Computed values

## 4H-SiC [P63mc], defect pair of antisite carbon on the silicon sublattice and a silicon vacancy (C_Si–V_Si), 4H polytype, charge -3, spin 1/2, on the hexagonal site of Si and the quasi-cubic site of Si, about Cs symmetry, nucleus: C with 1 C at 1.57 Å and 2 Si at 1.88 Å, with the most spin
HSE06 results
¹³C Fermi contact term a: 125 MHz
dipolar ¹³C hyperfine coupling constant T (A∥ = a_iso + 2T): 66.7 MHz
net unpaired spin inside the atomic Voronoi polyhedron: 0.742 electrons
s contribution to the site's PAW-sphere spin magnetisation: 0.031 electrons
atomic p spin population ρp (PAW sphere): 0.376 electrons

## *H2O → *OH + *H over Cu(111)
harmonic transition-state theory on rev-vdW-DF2 results
remark: this method missed its lab check on barriers
lg(k_fwd/s⁻¹) at 200 °C: 1.3
lg(k_fwd/s⁻¹) at 300 °C: 3.2
lg(k_fwd/s⁻¹) at 400 °C: 4.6
log10 kb (s⁻¹ per site, unit coverages) at 300 °C: 4.2
log₁₀ of the surface reaction probability per collision from the gas phase at 300 °C: -8.9

## the (100) twin boundary in monoclinic HfO2
r2SCAN results
remark: not checked against measurements
separation work: 3.77 J/m²

## molecular N2 interstitial defect in a-InGaZnO4 cooled at a rate of 3 K ps⁻¹, at a site beside a void where it rests at charge 0 as an N2 molecule, with N bonded to no metal, and N bonded to no metal, Fermi level at the conduction band minimum, against N2 gas
r2SCAN results
remark: a learned potential made the glass; not checked against measurements; without dispersion; one site in one model
energy of formation for charge state 0: 1.18 eV

## Si(111) with one F bonded to every outermost Si atom, etch step (*Si)3SiF + H(g) → (*Si)2SiHF + *Si• (H• breaking the Si-Si back bond), 1.15 nm² cell
r2SCAN+rVV10 results
remark: this method missed its lab check on barriers; its electronic state is in doubt; semilocal DFT tends to lower or remove radicals' barriers; the saddle may be that of another motion
reverse activation barrier, Ea,rev: 0.93 eV

## amorphous SiO2 with 4.1 OH per nm², Mo(CO)6 adsorbed on a full inhibitor layer of (dimethylamino)trimethylsilane (bound by SiMe3(NMe2) + H* → SiC3H9* + C2H7N; 2.8 per nm²), less one molecule per cell,, 1.45 nm² cell
transition-state theory on ωB97M-V//r2SCAN+rVV10 results
remark: not checked against measurements; one patch of a glass that a learned potential made; the slab has a lower form; with estimated vibrations
Ea(molecular desorption, 250 °C) in the Arrhenius rate law: 0.55 eV
log10 of the first-order rate constant for molecular desorption in s⁻¹ at 150 °C: 9.9
log10 of the first-order rate constant for molecular desorption in s⁻¹ at 250 °C: 11.1
log10 of the first-order rate constant for molecular desorption in s⁻¹ at 350 °C: 12.0

## Rh(111) (clean surface), surface Rh atom (bonded to 9 Rh, and to Cl and Al of the adsorbate; 0.1 Å above the adsorbate-free surface's top heavy atom) beside intact adsorbed AlMeCl2, coverage 1.01 per nm²
r2SCAN+rVV10 results
minimum Rh–Rh bond length: 2.66 angstrom
max. Rh-Rh bond distance: 2.78 angstrom
d(Rh–Cl_ads): 2.45 angstrom
d(Rh–Al_ads): 2.78 angstrom

## Ni(CO)2* dissociation into Ni(CO)* and CO* on the Ni/Si-terminated NiSi(111) surface
RPBE//rev-vdW-DF2 results
remark: no saddle was found on the path
E_max(proposed path) − E(adsorbed reactant): 0.24 eV

## isolated neutral Ge–Tl diatomic system, lowest electronic state found
scalar-relativistic r2SCAN results
energy of the HOMO with the atoms 0.8 Å apart: -2.56 eV
energy of the HOMO with the atoms 0.9 Å apart: -5.84 eV
energy of the HOMO with the atoms 1 Å apart: -6.24 eV
energy of the HOMO with the atoms 1.1 Å apart: -5.93 eV
energy of the HOMO with the atoms 1.2 Å apart: -5.65 eV
energy of the HOMO with the atoms 1.3 Å apart: -5.44 eV

## non-crystalline Al2O3 carrying 7.2 OH per nm² of surface, surface O atom (bonded to H and 2 Al; donating an H bond to O; 2.6 Å below the adsorbate-free surface's top heavy atom) beside intact adsorbed HfBr4, coverage 0.90 per nm²
HSE06 ΔSCF on r2SCAN+rVV10 geometries results
remark: its lab check passed, but had no case like this; one small patch, and a learned potential made the glass; the surface is metastable, as it has a lower form; a bond of the surface opens
O 1s BE (vs. E_vac of the adsorbate-free surface, one-point calibration to experiment): 537.80 eV
ΔBE(O 1s) vs. the substrate peak: 1.80 eV

## ScAl7N8 [Cm], Mo on Al's site, an ordered alloy, on the 2a site with 4 N neighbours at a mean 1.91 Å
r2SCAN with HSE06 band edges results
remark: less sure for a partly filled d or f shell; a charge may not be stable; the host's gap may be too narrow
(-2/-1) CTL above the VBM: 5.21 eV
(-2/-1) CTL below the CBM: 0.13 eV

## HF adsorbed on Mo(110) precovered with 7.1 F per nm², 1.12 nm² cell
optB88-vdW//rev-vdW-DF2 results
remark: the same calculation in rev-vdW-DF2 missed its lab check on clean surfaces; the layer rearranges into a higher form than its reference, and a lower one may exist; an adsorbed state may be short-lived
E_ads (negative if bound): -0.33 eV
change in adsorbate binding energy from the clean surface (positive = weakened, negative = strengthened): 0.00 eV